[RPBE] diffusion of the pair of substitutional P and a vacancy on Si sites along the Σ5 (310)[001] symmetric tilt grain boundary in fluorite CoSi2 (remark: not checked against measurements; a lower path may exist): energy barrier to migration along [1-30] = 2.77 eV
[PBEsol on r2SCAN geometries] TiSi2 (Cmcm, No. 63), interstitial aluminum diffusion, lattice constants a < c < b (remark: not checked against measurements): in-plane migration barrier, (010) plane = 1.09 eV, 3D migration barrier = 1.97 eV, solution energy at the highest saddle point, relative to bulk Al = 5.43 eV
[optB86b-vdW on r2SCAN geometries] Mo3Al (Pm-3n, No. 223), vacancy-assisted lanthanum migration, occupying the Mo lattice site, associated with a missing Mo atom (remark: not checked against measurements; activation energies built on it missed their lab check): activation energy for migration in the [010] direction = 5.04 eV, upper bound on the migration barrier for three-dimensional diffusion = 5.31 eV, energy of the highest solute–vacancy exchange transition state above the lowest-energy solute–vacancy pair = 5.04 eV
[RPBE on r2SCAN geometries] Mo2N (I4_1/amd, No. 141), interstitial iron diffusion (remark: not checked against measurements; the host's order may not be its lowest; the perfect host can distort, which makes this less sure): 3D migration barrier = 1.08 eV, solution energy at the highest saddle point, relative to bulk Fe = 4.24 eV
[RPBE] W, tungsten-vacancy-assisted migration of tungsten-site nickel, path: the lowest for long-range travel: diffusion barrier = 1.58 eV
[RPBE] diffusion of the interstitial Cu along the Σ9 (221)[1-10] symmetric tilt grain boundary in rock-salt TiN (remark: not checked against measurements): energy barrier to migration along [1-10] = 1.36 eV
[DFT-r2SCAN] ScAl (Pm-3m, No. 221), vacancy-assisted lanthanum migration, occupying the Sc lattice site, associated with a missing Sc atom (remark: not checked against measurements; the whole cell distorts, so it may depend on the cell's size; an upper bound; activation energies built on it missed their lab check): 3D migration barrier = 1.86 eV, energy of the highest solute–vacancy exchange transition state above the lowest-energy solute–vacancy pair = 1.30 eV
[optB86b-vdW on r2SCAN geometries] Nb (Im-3m, No. 229), vacancy-assisted lanthanum migration, occupying the Nb lattice site, associated with a missing Nb atom (remark: not checked against measurements): 3D migration barrier = 1.43 eV, energy of the highest solute–vacancy exchange transition state above the lowest-energy solute–vacancy pair = 1.43 eV, vacancy–solute binding energy, positive for attraction = 1.28 eV
[DFT-r2SCAN] NbC (Fm-3m), Y migration by the vacancy mechanism, on Nb's site, paired with a vacancy of Nb (remark: not checked against measurements; activation energies built on it missed their lab check): 3D migration barrier = 4.80 eV, energy of the highest solute–vacancy exchange transition state above the lowest-energy solute–vacancy pair = 4.20 eV
[DFT-r2SCAN] rhombohedral LaAlO3, interstitial phosphorus diffusion, path: the lowest for long-range travel, charge -1 (remark: depends on the cell's size; not checked against measurements): diffusion barrier = 1.24 eV
[optB86b-vdW on r2SCAN geometries] HfC (Fm-3m, No. 225), vacancy-assisted yttrium migration, occupying the Hf lattice site, associated with a missing Hf atom (remark: not checked against measurements; a lower path may be missing; activation energies built on it missed their lab check): 3D migration barrier = 5.08 eV, energy of the highest solute–vacancy exchange transition state above the lowest-energy solute–vacancy pair = 3.58 eV
[DFT-r2SCAN] ZrC (Fm-3m), Au migration by the vacancy mechanism, on C's site, paired with a vacancy of C (remark: not checked against measurements; activation energies built on it missed their lab check): 3D migration barrier = 3.56 eV, energy of the highest solute–vacancy exchange transition state above the lowest-energy solute–vacancy pair = 2.27 eV
[PBEsol on r2SCAN geometries] IrAl (Pm-3m), Nb migration by the vacancy mechanism, on Ir's site, paired with a vacancy of Ir (remark: not checked against measurements; an upper bound; activation energies built on it missed their lab check): 3D migration barrier = 4.76 eV, energy of the highest solute–vacancy exchange transition state above the lowest-energy solute–vacancy pair = 3.15 eV
[RPBE on r2SCAN geometries] Ti2AlN (P6_3/mmc, No. 194), vacancy-assisted palladium migration, occupying the Al lattice site, associated with a missing Al atom (remark: not checked against measurements; activation energies built on it missed their lab check): in-plane migration barrier, (001) plane = 0.75 eV, energy of the highest solute–vacancy exchange transition state above the lowest-energy solute–vacancy pair = 0.63 eV
[DFT-r2SCAN] Mo2C (Pbcn), Re migration by the vacancy mechanism, on Mo's site, paired with a vacancy of Mo, axes a < c < b (remark: not checked against measurements; activation energies built on it missed their lab check): in-plane migration barrier, (010) plane = 2.75 eV, upper bound on the migration barrier for three-dimensional diffusion = 3.21 eV, energy of the highest solute–vacancy exchange transition state above the lowest-energy solute–vacancy pair = 2.75 eV
[DFT-PBEsol] rutile GeO2, interstitial copper diffusion, path: the lowest for long-range travel along one line, charge +1 (remark: not checked against measurements): diffusion barrier = 0.06 eV